DFT results

r2SCAN+rVV10 run on Si(100)-(2×1):H (one H on each dimer atom) after adsorbing 5.1 HF per nm², reaction HF(g) → HF(surface, split or whole), 1.18 nm² surface cell (remark: this method missed its lab check on metals; a rebuilt layer, which a real surface needn't reach) finished: mean differential reaction energy over the range from zero to this coverage = -1.40 eV, average ΔE of reaction over the coverage range from 3.4 per nm² to the present coverage = -1.46 eV
RPBE//r2SCAN+rVV10 run on initially bare Si0.5Ge0.5(100), with buckled dimers (p(2×2)), after adsorbing 6.5 F per nm², reaction F(g) → F(surface), 1.23 nm² surface cell (remark: r2SCAN+rVV10 missed its lab check on metals; a rebuilt layer, which a real surface needn't reach; one random arrangement of the alloy) finished: mean differential reaction energy over the range from zero to this coverage = -5.01 eV